Q: What does PBEsol give for KBe₂BO₃F₂ in R32 (at 15 GPa)?
A: The electron effective mass is 3.26 m_e.

Q: What does PBE give for Al2BN3 in P3m1 (at 6 GPa) (remark: doubtful)?
A: The electron effective mass is 0.68 m_e.

Task: estimate the PBEsol result for ordered LiTa₀.₅Nb₀.₅O₃ in R3 (+0.75% biaxial strain in the (10-10) plane) (remark: doubtful).
Answer: electron effective mass 2.24 m_e

Q: What does PBEsol give for Mg3ScGaO6 in R3m (+0.75% shear strain between [1-100] and [0001])?
A: The electron effective mass is 0.47 m_e.

Q: What does revTPSS give for Mg₃Al₂N₄ in C2/c (+2.4% uniaxial strain along [100], other dimensions held)?
A: The electron effective mass is 0.26 m_e.

Task: estimate the PBE result for TiS2 in Pca21 (on the lattice of HfS2).
Answer: electron effective mass 1.88 m_e
In the lab, TiS2 (C6, P-3m1) shows an electron mass of 1.5 m_e (single crystal, 9e+20 carriers per cm³, 298 K, n-type, Ti-rich).

Q: What does rVV10 give for SnZrS4 in P3m1?
A: The electron effective mass is 0.61 m_e.

Q: What does PBE give for ordered Sn₀.₂₅Si₀.₇₅O₂ in Pmm2 (-1% uniaxial strain along [001])?
A: The electron effective mass is 0.34 m_e.

Q: What does LDA give for ordered Na₀.₅Li₀.₅VO₂ in P-3m1?
A: The electron effective mass is 1.30 m_e.

Q: What does r2SCAN give for zinc-blende CdS in F-43m (at 1 GPa)?
A: The electron effective mass is 0.14 m_e.
Experimentally, CdS (phase not stated) at ambient pressure has an electron mass of 0.21 m_e (averaged effective mass).

Task: estimate the PBE result for ordered Hf₀.₅Zr₀.₅O₂ in P2₁ (-1.6% biaxial strain in the (100) plane) (remark: doubtful).
Answer: electron effective mass 1.69 m_e

Task: estimate the r2SCAN result for ordered AlP₀.₆As₀.₄ in I-4m2 (remark: doubtful).
Answer: electron effective mass 0.33 m_e